{"compound": "VF5", "space_group": "#19", "method": "r²SCAN+rVV10", "minimum V–F interatomic distance [angstrom]": 1.70}